{"compound": "Ni4Au", "space_group": "C2/m", "method": "PBEsol", "remark": "doubtful: it relaxed to a cell whose proportions differ from the given one's by over 8%", "volume per atom [A^3/atom]": 11.8}
{"compound": "Cu5Ni2Co", "space_group": "R3m", "method": "r2SCAN", "volume per atom [A^3/atom]": 11.1}
{"compound": "WNb2S4Se2", "system": "Sb substituting for Se in a sheet, on 1 of 8 sublattice sites", "method": "r2SCAN", "DOS near E_F (about ±0.4 eV) [states/eV per atom]": 0.480}
{"compound": "CaNaClBr2(100) slab", "space_group": "Cmcm", "system": "slab thickness = 8.2 Å", "method": "HSEsol", "E_vac − E_CBM [eV]": 2.33}
{"compound": "Fe3Mn(100) slab", "space_group": "I4/mmm", "system": "slab thickness = 3.4 Å", "method": "PBEsol", "remark": "doubtful", "surface energy σ [J/m^2]": 3.23}
{"compound": "InLiRb2F6", "space_group": "Fm-3m", "system": "Ba substituting for Rb, on 1 of 8 sublattice sites", "method": "r2SCAN", "lattice constant a [Å]": 8.420, "⟨d_NN⟩ (dopant site, 12-fold coordination) [Å]": 2.861, "volume change per atom [%]": 1.384}
{"compound": "WV2CrN4", "space_group": "P-6m2", "system": "neutral vanadium vacancy defect, 32-atom host supercell", "method": "r2SCAN", "remark": "doubtful: the run may have ended in a false, metastable or unconverged electronic or spin state", "spin polarization near the Fermi level [%]": 23.90}
{"compound": "Ti4Zr(101) slab", "space_group": "I4/m", "system": "slab thickness = 10.5 Å", "method": "MS-B86bl", "DOS near E_F (about ±0.2 eV) [states/eV per atom]": 1.466}